Simulation summary

A neutral native Pd interstitial (Pd$_{i}$) in Zr$_{3}$Pd$_{3}$Zn$_{2}$Al (space group Amm2, No. 38) (supercell of 27 atoms) was studied in PBEsol (remark: doubtful: it relaxed to a cell whose proportions differ from the given one's by over 8%), where its density of electronic states g(E) within roughly 0.4 eV on either side of the Fermi level equals 0.616 states/eV per atom.

Within HSE06, Nb$_{6}$CuP$_{2}$ (space group P$\bar{6}$2m, No. 189) is found to have a density of electronic states g(E) within roughly 0.4 eV on either side of the Fermi level of 0.576 states/eV per atom.

A neutral N vacancy (site 4 of 7) in HfZr4Nb2N7 (space group Cm) (42-atom cell) was studied in r2SCAN, where its average outward relaxation of the first-neighbor shell around the defect equals -0.014 Å and its greatest distance moved by any host atom equals 0.109 Å.

Within r2SCAN, the MnFe$_{2}$Ni$_{2}$ (0001) surface (space group R$\bar{3}$m, No. 166) (slab thickness = 8.0 Å) is found to have a total magnetic moment per atom of 2.29 Bohr magnetons per atom.

Within PET-MAD-S 1.6 (machine-learned potential), NaTaN$_{2}$ (space group I$\bar{4}$2d, No. 122) is found to have a volume of 15.8 Å³/atom.

Within r2SCAN, Ta3PdPt2 (space group P4/mmm) is found to have a bulk modulus K of 250 GPa.

Ir$_{2}$NiGe$_{4}$ (space group C2/m, No. 12) was studied in BEEF-vdW, where its computed E$_{gap}$ equals 0.00 eV.

Within HSE06, 6H-BaFeO$_{3}$ (space group P6$_{3}$/mmc, No. 194) is found to have a density of electronic states g(E) within roughly 0.4 eV on either side of the Fermi level of 0.147 states/eV per atom, a degree of spin polarisation around E$_{F}$ of 99.95 % and a largest local magnetic moment (spin contribution) of 4.000 μB.

A Hg substitutional on Na (HgNa) in CsKNa$_{2}$Te$_{2}$ (space group C2/m, No. 12) (on 1 of 8 sublattice sites) was studied in HSE06 (remark: doubtful: it includes the strain energy of another functional's geometry), where its substitution energy E$_{sub}$ equals 1.83 eV.

Ti$_{2}$Co$_{3}$Ir$_{3}$ (space group R$\bar{3}$m, No. 166) was studied in HSE06, where its volume equals 12.8 Å³/atom.

Au substituting for Pd in Ti3Pd (space group Pm-3n) (1 in 8) was studied in HSE06, where its substitution energy E$_{sub}$ equals 0.05 eV.

Within PBEsol, a (100)-oriented surface of lanthanum diantimonide (LaSb$_{2}$) (space group P4/nmm, No. 129) (slab thickness = 13.6 Å) is found to have a surface formation energy of 0.50 J m⁻².

The (100) surface of ScNiSi3 (space group Cmmm) (7.6 Å film) was studied in SevenNet-0 (machine-learned potential), where its surface formation energy equals 1.12 J m⁻².

Within HSE06, Zr$_{4}$CoNiPt$_{2}$ (space group Pm, No. 6) is found to have a density of electronic states g(E) within roughly 0.4 eV on either side of the Fermi level of 0.559 states/eV per atom and an energy of mixing ΔE$_{mix}$ (reference states: Zr$_{2}$CoPt and Zr$_{2}$NiPt, both in space group Pmc21) of -3.148 meV atom⁻¹.

the MgBeZnTe$_{3}$ (11$\bar{2}$0) surface (space group P3m1, No. 156) (slab thickness = 10.6 Å) was studied in HSE06, where its surface formation energy equals 0.25 J m⁻².

Within HSE06, Ge substituting for Ga in Hf6RuGa2 (space group P-62m) (1 in 6) is found to have a density of electronic states g(E) within roughly 0.4 eV on either side of the Fermi level of 0.694 states/eV per atom.

A neutral Ga interstitial in SrRh4Ga6 (space group P-6m2) (33-atom cell) was studied in PBEsol, where its density of electronic states g(E) within roughly 0.4 eV on either side of the Fermi level equals 0.429 states/eV per atom.

A (100)-oriented film of CaPdAuGa$_{2}$ (film thickness ~8 Å, plane indexed on the ordered lattice, Cd replacing the outermost Au atoms) was studied in HSEsol, where its vacuum work function equals 3.98 eV.

The (010) surface of LaPTe (space group Pnma) (6.0 Å film) was studied in r2SCAN, where its vacuum work function equals 4.13 eV.

Within HSE06, the (111) surface of Cr (space group Pm-3n) (6.8 Å film) (remark: doubtful: it includes the strain energy of another functional's geometry) is found to have a surface formation energy of 3.88 J m⁻². When Cr (bcc, Im-3m) is measured, the mean surface energy is 2.32 J/m² (value for 0 K).

Within r2SCAN, a Li substitutional on Mo (LiMo) in A15 Mo$_{3}$Ge (on 1 of 24 sublattice sites) is found to have a cell length a of 4.932 Å, a doped-site bond distance d$_{avg}$, averaged over the 14 nearest neighbours of 2.846 Å and a volumetric strain based on volume per atom of -0.495 %.

Within optB88-vdW, the Au$_{4}$InSnSb$_{2}$ (100) surface (space group I4/mmm, No. 139) (slab thickness = 8.5 Å) (remark: doubtful: it includes the strain energy of another functional's geometry) is found to have a surface formation energy of 0.47 J m⁻².

the YCu$_{2}$Si$_{2}$ (100) surface (space group I4/mmm, No. 139) (slab thickness = 3.9 Å) was studied in r2SCAN, where its mean nearest-neighbour distance equals 2.451 Å, its slab thickness between the outermost nuclei equals 2.210 Å and its minimum interatomic distance equals 2.338 Å.

the Zr$_{3}$Rh$_{2}$AuAl$_{3}$ (10$\bar{1}$0) surface (space group P$\bar{6}$2m, No. 189) (slab thickness = 18.8 Å) was studied in WC, where its vacuum work function equals 3.54 eV.